Calculated properties

Formula, Space group, Functional, Remark, Energy relative to the ordered I212121 structure [meV atom⁻¹]
SnSSe, Pc, LDA, doubtful: it includes the strain energy of another functional's geometry, 1.392
GeSSe, Pc, r²SCAN, doubtful: it includes the strain energy of another functional's geometry, 2.322